DFT results

According to PBE0-D3(BJ), the gas-phase reaction TaF5 → TaF4 + F has a R(Ta-F_LG) in the reactant, LG = leaving group of 1.873 Å, a sum of Wiberg-Mayer bond orders to the leaving ligand of 0.80, a compliance-based force constant of the bond that breaks of 454 N/m, an atoms-in-molecules (AIM) charge on the leaving ligand in the reactant of -0.67 e and an electronic dissociation energy to unrelaxed fragments of 698 kJ mol⁻¹.
According to PBE0-D3(BJ), the gas-phase reaction TaF → Ta + F (remark: spin-orbit coupling is treated only roughly) has a R(Ta-F_LG) in the reactant, LG = leaving group of 1.802 Å, a sum of Wiberg-Mayer bond orders to the leaving ligand of 1.10, a compliance-based force constant of the bond that breaks of 537 N/m, an atoms-in-molecules (AIM) charge on the leaving ligand in the reactant of -0.66 e and an electronic dissociation energy to unrelaxed fragments of 589 kJ mol⁻¹.
At the PBE0-D3(BJ) level, the gas-phase reaction TaF3(OH)2 → TaF2(OH)2 + F shows a R(Ta-F_LG) in the reactant, LG = leaving group of 1.885 Å, a sum of Wiberg-Mayer bond orders to the leaving ligand of 0.77, a compliance-based force constant of the bond that breaks of 412 N/m, an atoms-in-molecules (AIM) charge on the leaving ligand in the reactant of -0.69 e and an electronic dissociation energy to unrelaxed fragments of 698 kJ mol⁻¹.